Computed values

[DFT-r2SCAN] Hf2TiNi2Pd2As4 [Pm]: NN Ni–As separation = 2.35 angstrom, NN Pd–As separation = 2.48 angstrom, NN Hf–As separation = 2.58 angstrom, NN Ti–As separation = 2.64 angstrom
[DFT-HSE06] indium(III) oxide (In2O3) [C2/m]: computed VBM–CBM gap = 2.52 eV; vs measured: In2O3 (Ia-3): band gap = 2.61 eV
[DFT-r2SCAN] ZrFeGe3 [Pbcm]: largest spin magnetic moment in an atom-centered sphere = 2.41 Bohr magnetons, energy of the lowest competing magnetic order relative to the lowest altermagnetic order = -129 meV per magnetic atom
[DFT-r2SCAN] HfCu2Zn3 [P63/mmc]: unscreened Drude plasma energy = 4.81 eV, minimum Drude plasma frequency over polarization directions = 3.87 eV, lowest plasmon excitation energy = 14.17 eV, plasmonic figure of merit −ε′/ε″ at 633 nm = 0.46, solar absorptance αs (opaque) = 37 %, luminous transmittance of a 10 nm thick film = 27 %
[r2SCAN shifted to the HSE06 gap] CsC10 [Im-3]: long-wavelength refractive index = 3.53, high-frequency relative permittivity = 12.5, real refractive index (589 nm) = 3.16, photon energy at which the direct absorption coefficient reaches 1 μm⁻¹ = 0.90 eV, computed absorption edge offset above Eg = 0.00 eV, photon energy at which the direct absorption coefficient reaches 10 μm⁻¹ = 0.94 eV
[r2SCAN+rVV10] Ca4InN [Cmcm]: net spin moment = 0.02 μB/atom
[r2SCAN+rVV10] Ca3LaNi2 [C2/m]: cell volume per atom = 28.6 Å³ per atom
[DFT-r2SCAN] LaAu2In3 [C2/m]: EFG tensor eigenvalue Vzz for La = 10.4 ×10²¹ V/m², quadrupole asymmetry parameter for lanthanum = 0.48, magnitude of the La quadrupole coupling constant = 51.6 MHz, highest nuclear quadrupole resonance frequency of lanthanum = 10.8 MHz
[DFT-r2SCAN] Hf2Zr [I4/mmm]: bandgap calculated with spin–orbit coupling (SOC) = 0.00 eV
[DFT-HSE06] Li2BeBr4 [I-42m]: computed lowest direct bandgap = 6.25 eV, bandgap calculated with spin–orbit coupling (SOC) = 6.13 eV, computed minimum direct band gap with spin-orbit coupling = 6.13 eV
[DFT-r2SCAN] NiPdSi2 [P21/m]: computed VBM–CBM gap = 0.00 eV
[DFT-r2SCAN] Sr3Zn2Al7 [R-3m]: shear modulus = 44.7 GPa, Young's modulus of elasticity = 107 GPa, negative ratio of transverse to axial strain = 0.20, density = 3.76 g/cm^3, bulk modulus = 58.4 GPa, universal anisotropy index (5G_V/GR + KV/KR − 6) = 0.08
[DFT-r2SCAN] Ca6Cu2Sn7 [C2/m]: worst-axis ρ0λ = 280 ×10⁻¹⁶ Ω m²
[DFT-r2SCAN] Cu2ZnGaS4 [I-42m]: Cu 3d partial density of states at the Fermi level per eV per Cu atom = 1.09, Zn 3d partial density of states at the Fermi level per eV per Zn atom = 0.032, Ga 4s partial density of states at the Fermi level per eV per Ga atom = 0.005, Ga 4p partial density of states at the Fermi level per eV per Ga atom = 0.033, S 3p partial density of states at the Fermi level per eV per S atom = 0.67
[DFT-r2SCAN] NaLiLa2Ti4O12 [P1]: energy spacing of the two uppermost valence bands = 0.23 eV
[DFT-r2SCAN] Sr2Cu2In [Cmmm]: ΔEf = -0.20 eV per atom
[r2SCAN+rVV10] EuCuCmTe3 [Cmcm]: energy above the convex hull = 0.0 meV/atom, atomisation energy per atom = 4.36 eV per atom, density = 7.97 g/cm^3, M_tot = 7 μB per formula unit, formation energy with SOC = -1.315 eV per atom
[DFT-r2SCAN] ThCr2Si2-type SrCo2P2 (remark: metallic, and in good metals electrons carry most of the heat): B/G ratio = 1.75, longitudinal wave speed cL = 5.46 km/s, transverse acoustic velocity = 3.11 km/s, Debye-averaged speed of sound = 3.46 km/s, Debye temperature = 405 K, minimum lattice thermal conductivity κ_min = 1.0 W/m-K
[r2SCAN+rVV10] CaAgSeBr [R-3m]: average Bader charge of Ag = 0.29 e, average Bader charge of Ca = 1.53 e, average Bader charge of Se = -1.04 e, average Bader charge of Br = -0.79 e
[DFT-r2SCAN] Fe2CoAl8 [C2/m]: ΔEf = -0.18 eV per atom
[DFT-r2SCAN] BaPdZnGa2 [I-4m2]: per-atom electron population of the occupied Ga(4s) states = 1.5, mean energy of the filled gallium 4s states measured from the Fermi level = -6.23 eV, per-atom electron population of the occupied Ga(4p) states = 2.6, mean energy of the filled gallium 4p states measured from the Fermi level = -2.41 eV
[DFT-r2SCAN] Ba3Pd4Si4 [Immm]: worst-axis ρ0λ = 37.6 ×10⁻¹⁶ Ω m²
[r2SCAN+U+rVV10] RbCdMnCl5 [C2/c]: EFG tensor eigenvalue Vzz for Mn = 1.77 ×10²¹ V/m², quadrupole asymmetry parameter for manganese = 0.90, magnitude of the Mn quadrupole coupling constant = 14.2 MHz, highest nuclear quadrupole resonance frequency of manganese = 3.81 MHz
[r2SCAN+U] FeGe(BO3)2 [P-1]: net spin moment = 0.00 μB/atom
[r2SCAN+U shifted to the HSE06 gap] Zn3Fe8GaO16 [Pm]: long-wavelength refractive index = 2.27, high-frequency relative permittivity = 5.15, real refractive index (589 nm) = 2.32, birefringence Δn at long wavelengths = 0.100, optical anisotropy Δn (589 nm) = 0.165, photon energy at which the direct absorption coefficient reaches 1 μm⁻¹ = 1.11 eV
[DFT-r2SCAN] Pd2Zn2In [P4/mbm]: Pd 4d partial density of states at the Fermi level per eV per Pd atom = 0.23, Zn 3d partial density of states at the Fermi level per eV per Zn atom = 0.005, In 5s partial density of states at the Fermi level per eV per In atom = 0.093, In 5p partial density of states at the Fermi level per eV per In atom = 0.28
[DFT-r2SCAN] MgPd2Si [Pnma]: per-atom electron population of the occupied Pd(4d) states = 9.4, mean energy of the filled palladium 4d states measured from the Fermi level = -3.70 eV, per-atom electron population of the occupied Si(3p) states = 3.2, mean energy of the filled silicon 3p states measured from the Fermi level = -4.03 eV
[DFT-r2SCAN] LaRhGa4Ge2 [P4/mmm]: bulk modulus B0 = 94 GPa
[r2SCAN+rVV10] Na3AsSe4 [I-43m]: per-atom electron population of the occupied As(4s) states = 1.5, mean energy of the filled arsenic 4s states measured from the valence band edge = -12.37 eV, per-atom electron population of the occupied As(4p) states = 2.9, per-atom electron population of the occupied Se(4p) states = 4.7, mean energy of the filled selenium 4p states measured from the valence band edge = -1.93 eV
[r2SCAN+rVV10] La4AuSe2S [P2/m]: unscreened Drude plasma energy = 2.70 eV, minimum Drude plasma frequency over polarization directions = 2.23 eV, lowest plasmon excitation energy = 11.78 eV, plasmonic figure of merit −ε′/ε″ at 633 nm = 0.58, solar absorptance αs (opaque) = 53 %, luminous transmittance of a 10 nm thick film = 69 %
[r2SCAN+rVV10] Y6SiAs2Te3 [C2/m]: unscreened Drude plasma energy = 3.72 eV, minimum Drude plasma frequency over polarization directions = 3.07 eV, lowest plasmon excitation energy = 15.93 eV, solar absorptance αs (opaque) = 63 %, luminous transmittance of a 10 nm thick film = 48 %, spectral extent of optical hyperbolicity = 0.17 eV
[DFT-r2SCAN] Hf3Au2Ga4 [C2/m]: reflectance at a wavelength of 450 nm = 50 %, reflectance at a wavelength of 550 nm = 51 %, reflectance at a wavelength of 633 nm = 52 %, reflectance at a wavelength of 650 nm = 53 %